* a Si dangling bond (backed by three O) near the interface of SiO2 on Si(001) (model 3), 3.6 Å into the amorphous SiO2 from interface 2, total charge 0, reaction: Si• + H2O → Si-OH + H: r2SCAN meta-GGA (remark: one path at one site in one model; the bonds that change differ from those named; not checked against measurements) transition-state energy relative to the isolated neutral dangling bond and gas-phase H2O -0.02 eV
* SiO2 on strained Si0.5Ge0.5(001), lattice-matched in-plane to Si, Si dangling bond (backed by two Si and one Ge, a centre of the Pb family) near the interface, 0.9 Å into the Si0.5Ge0.5 from interface 1, total charge 0, reaction: Si• + H2O → Si-OH + H: RPBE (remark: one path at one site in one model; the bonds that change differ from those named; the released atom ends up bonded, not free; may include a change elsewhere in the stack; not checked against measurements) transition-state energy relative to the isolated neutral dangling bond and gas-phase H2O 1.26 eV, relative energy of the final state (zero: separated neutral dangling bond and H2O gas molecule) 0.21 eV